Computed values

| Crystal | Space group | System | Method | Remark | Result | lab value |
|---|---|---|---|---|---|---|
| PdNi2W3Ti6 | No. 71 | - | LDA | - | near-Fermi-level density of states (DOS, window half-width ≈ 0.4 eV) 0.694 states/eV per atom | - |
| Pb16Sr5Ba3 | No. 6 | in the unit cell of Ba3Sr5Sn16 | r²SCAN | - | near-Fermi-level density of states (DOS, window half-width ≈ 0.4 eV) 0.423 states/eV per atom | - |
| AuNbTaHf | No. 139 | - | WC | - | near-Fermi-level density of states (DOS, window half-width ≈ 0.4 eV) 0.872 states/eV per atom | - |
| In3Lu6PN2 | No. 12 | - | r²SCAN | - | near-Fermi-level density of states (DOS, window half-width ≈ 0.4 eV) 0.355 states/eV per atom | - |
| CuFe2Ca3O6 | No. 12 | - | r²SCAN | - | near-Fermi-level density of states (DOS, window half-width ≈ 0.4 eV) 0.105 states/eV per atom; spin polarisation in the vicinity of the Fermi level 26.32 %; maximum phonon frequency at Γ (simulation cell) 593.1 cm⁻¹; maximum spin magnetic moment on a single atom 3.191 μB; enthalpy of mixing ΔH_mix from the P4/mmm end members CaCuO2 and CaFeO2 -38.73 meV per atom | - |
| AlB2-type scandium diboride | - | - | mBEEF | - | near-Fermi-level density of states (DOS, window half-width ≈ 0.4 eV) 0.274 states/eV per atom | - |
| Pt3Co3Ru3V2Ta | No. 2 | - | PBEsol | - | near-Fermi-level density of states (DOS, window half-width ≈ 0.4 eV) 0.814 states/eV per atom; Voigt–Reuss–Hill shear modulus 170.9 GPa; Hill Young's modulus E_H 429.0 GPa; maximum phonon frequency at Γ (simulation cell) 271.1 cm⁻¹; enthalpy of mixing ΔH_mix from the Pmmm end members VRuCoPt and TaRuCoPt 12.09 meV per atom; ν_VRH 0.255 | - |
| RhNi3Mg8 | No. 12 | - | r2SCAN+rVV10 | - | near-Fermi-level density of states (DOS, window half-width ≈ 0.4 eV) 0.420 states/eV per atom; enthalpy of mixing ΔH_mix from the I4/mmm end members Mg2Rh and Mg2Ni -0.506 meV per atom | - |
| bcc molybdenum | - | - | PBEsol | - | near-Fermi-level density of states (DOS, window half-width ≈ 0.4 eV) 0.645 states/eV per atom; Voigt–Reuss–Hill shear modulus 126.3 GPa; Hill Young's modulus E_H 329.4 GPa; stiffness matrix element C11 494.5 GPa; stiffness matrix element C12 173.3 GPa; stiffness matrix element C44 107.4 GPa | shear modulus = 117 GPa (297 K), Young's modulus = 320 GPa (fiber), C11 = 459 GPa (single crystal, 298 K), C12 = 172 GPa (single crystal, 293 K), C44 = 110 GPa (bcc) |
| VHfO4 | No. 109 | - | LDA | - | near-Fermi-level density of states (DOS, window half-width ≈ 0.4 eV) 0.378 states/eV per atom; spin polarisation in the vicinity of the Fermi level 88.53 %; maximum spin magnetic moment on a single atom 0.959 μB | - |
| SnMgCd | No. 129 | - | r2SCAN+rVV10 | - | near-Fermi-level density of states (DOS, window half-width ≈ 0.4 eV) 0.354 states/eV per atom; maximum phonon frequency at Γ (simulation cell) 248.4 cm⁻¹ | - |
| GaY2Si | No. 6 | - | HSE06 | - | near-Fermi-level density of states (DOS, window half-width ≈ 0.4 eV) 0.497 states/eV per atom; enthalpy of mixing ΔH_mix from the Cmcm end members YGa and YSi -23.45 meV per atom | - |
| Mn3CrNb2 | No. 123 | - | PBEsol | - | near-Fermi-level density of states (DOS, window half-width ≈ 0.4 eV) 1.157 states/eV per atom; maximum phonon frequency at Γ (simulation cell) 299.4 cm⁻¹ | - |
| MoHfGe | No. 62 | uniaxially strained by +1.5% along [010] | LDA | - | near-Fermi-level density of states (DOS, window half-width ≈ 0.4 eV) 0.476 states/eV per atom | - |
| Hf2S (dihafnium sulfide) | No. 164 | - | optPBE-vdW | - | near-Fermi-level density of states (DOS, window half-width ≈ 0.4 eV) 0.316 states/eV per atom | - |
| Pb2In7 | No. 162 | - | r2SCAN+SOC | - | near-Fermi-level density of states (DOS, window half-width ≈ 0.4 eV) 0.458 states/eV per atom | - |
| AuMgSrSiGe | No. 20 | - | optPBE-vdW | - | near-Fermi-level density of states (DOS, window half-width ≈ 0.4 eV) 0.246 states/eV per atom; enthalpy of mixing ΔH_mix from the I-4m2 end members SrMgAuSi2 and SrMgAuGe2 0.424 meV per atom | - |
| BaCaMo4O8 | Amm2 | +1.2% uniaxial strain along [001] | r2SCAN+SOC | - | near-Fermi-level density of states (DOS, window half-width ≈ 0.4 eV) 0.303 states/eV per atom; strain energy E_s 1.449 meV per atom; uniaxial stress (tension positive) 3.172 GPa | - |
| Ge3Sb2Se2Te4 | R3m | - | optPBE-vdW | - | near-Fermi-level density of states (DOS, window half-width ≈ 0.4 eV) 0.271 states/eV per atom | - |
| GaCr4 | No. 87 | - | r²SCAN | - | near-Fermi-level density of states (DOS, window half-width ≈ 0.4 eV) 0.631 states/eV per atom; maximum phonon frequency at Γ (simulation cell) 344.4 cm⁻¹ | - |
| Pd4Al3Ga | Im-3m | - | r²SCAN | - | near-Fermi-level density of states (DOS, window half-width ≈ 0.4 eV) 0.292 states/eV per atom; maximum phonon frequency at Γ (simulation cell) 277.3 cm⁻¹; enthalpy of mixing ΔH_mix from the Pm-3m end members PdAl and PdGa 3.112 meV per atom | - |
| IrRu5Cr2 | No. 139 | - | PBEsol | not the ground state; doubtful | near-Fermi-level density of states (DOS, window half-width ≈ 0.4 eV) 1.109 states/eV per atom; Voigt–Reuss–Hill shear modulus 183.9 GPa; Hill Young's modulus E_H 465.7 GPa; maximum phonon frequency at Γ (simulation cell) 271.4 cm⁻¹; ν_VRH 0.266; isotropic aggregate V_P 6.717 km s⁻¹ | - |
| In2WAsO8 | No. 65 | in the unit cell of WIn2SbO8 | vdW-DF-C09 | - | near-Fermi-level density of states (DOS, window half-width ≈ 0.4 eV) 0.115 states/eV per atom | - |
| Ag5Zn3Y2Ba2 | No. 1 | - | HSE06 | - | near-Fermi-level density of states (DOS, window half-width ≈ 0.4 eV) 0.577 states/eV per atom; enthalpy of mixing ΔH_mix from the Immm end members BaYZn4 and BaYAg4 -8.244 meV per atom | - |